MgHgTe2 (I-42d) by r²SCAN+rVV10 -> modulus of elasticity in shear 13 GPa, E 35 GPa
BaSe3S4 (P3) by r²SCAN+rVV10 -> volume per atom 27.7 Å³/atom
Zr3Ta2Ga3C (P4/mmm) by r²SCAN -> net magnetization 0.00 Bohr magnetons per atom
Ba2In2O5 (barium indium oxide) (Pnma) by r²SCAN+U -> net magnetization 0.00 Bohr magnetons per atom
AgW2Se2S2I (Pc) by r²SCAN+rVV10 -> volume per atom 23.2 Å³/atom
SmAgTiO4 (P-42_1m) by r²SCAN -> mass per unit volume 6.83 g/cc, energy relative to competing phases 73 meV per atom
Nb11Mo6ReO48 (P1) by HSE06 -> calculated band gap in the presence of spin-orbit coupling 1.24 eV, mass per unit volume 4.62 g/cc, energy relative to competing phases 19 meV per atom
pyrochlore yttrium hafnate (Fd-3m) by HSE06 -> volume per atom 13.0 Å³/atom